formula	symmetry	system	theory	remark	result	experiment
pyrochroite Mn(OH)2	P-3m1	-	DFT-r2SCAN	-	D_calc 3.33 g cm⁻³; energy above the convex hull of competing phases 3 meV/atom; cohesion energy 4.10 eV per atom	density = 3.25 g/cm³ (pyrochroite)
Sc2Hf3BN4	C2/m	-	DFT-r2SCAN	-	calculated bandgap energy 0.00 eV	-
tetragonal ZrGeO4	I41/a	-	DFT-r2SCAN	-	D_calc 6.02 g cm⁻³; energy above the convex hull of competing phases -15 meV/atom; cohesion energy 6.29 eV per atom	-
rhombohedral Zr2NiAl3	R-3m	-	DFT-r2SCAN	-	total magnetic moment per atom 0.00 μB per atom	-
cubic Er2Hf2O7	Fd-3m	-	HSE06 with spin-orbit coupling where it matters, at 300 K	without spin-orbit coupling	density of states effective mass for electrons mde with the HSE06 hybrid functional 0.58 mₑ	-
Mo3Mn3B4	Amm2	(001) surface	DFT-r2SCAN	-	specific surface energy 3.03 J/m^2	-
trigonal Sc2Hf3N4	P-3m1	-	DFT-r2SCAN	-	D_calc 9.67 g cm⁻³; energy above the convex hull of competing phases 129 meV/atom; cohesion energy 6.91 eV per atom; DOS(EF) 0.32 per eV per atom	-
Nb4WSi3	I4/mcm	(210) surface	DFT-r2SCAN	-	specific surface energy 2.61 J/m^2	-
yttrium aluminium monoclinic (Y4Al2O9)	-	-	DFT-HSE06	-	total magnetic moment per atom 0.00 μB per atom	-
L12 TiAl3 (111)	Pm-3m	-	r²SCAN+rVV10	-	specific surface energy 1.24 J/m^2	-
Gd3Ni6In2	Im-3m	-	DFT-r2SCAN	-	incompressibility 94 GPa	-
InIrO4	P21/c	share: 10	HSE06 with 10% exact exchange	-	Eg (HSE06, α = 10%) 0.00 eV	-
rhombohedral Pu6TaO12	R-3	-	DFT-r2SCAN	the magnetic order is undecided	total magnetic moment per atom 1.53 μB per atom	-
FeCo4	I4/m	-	DFT-r2SCAN	-	total magnetic moment per atom 2.11 μB per atom	Fe0.2Co0.8 (alloy): saturation moment per atom = 1.95 μB
rhombohedral Cu8Al7ZrO16 (01-12)	R-3m	-	DFT-r2SCAN	-	specific surface energy 0.71 J/m^2	-
orthorhombic Er2InSe	Cmcm	-	r²SCAN+rVV10	-	E_form of the lowest-energy stoichiometric antisite pair 3.65 eV	-
tetragonal ScPd7Si2	I4/mmm	-	DFT-r2SCAN	-	calculated bandgap energy 0.00 eV	-
monoclinic MgHg2Te3	Cc	-	DFT-HSE06	-	mean atomic volume 34.8 A^3/atom	-
CuAu3	Pm-3m	(110) surface	DFT-r2SCAN	-	specific surface energy 1.11 J/m^2	-
rhombohedral Sc2GeTe4	R-3m	-	vdW-DF-cx	-	D_calc 5.65 g cm⁻³; energy above the convex hull of competing phases 59 meV/atom	-
LaGe	Cmcm	(021) surface	the study of adsorption in BEEF-vdW (on RPBE's structures)	-	standard deviation of the oxygen adsorption energy over the BEEF-vdW ensemble 0.48 eV	-
KZnAs	P63/mmc	-	an optimally tuned hybrid (PBE-based, with a spin-orbit correction)	-	calculated lowest direct band gap minus fundamental band gap from the optimally tuned hybrid 0.00 eV	-
monoclinic ZnIn2GeN4	Pc	-	DFT-HSE06	-	calculated smallest direct gap 1.63 eV; calculated band gap with SOC 1.63 eV	-
orthorhombic Y2Ni2In	Cmmm	-	DFT-r2SCAN	-	mean energy for a set of vacant lattice sites 1.77 eV	-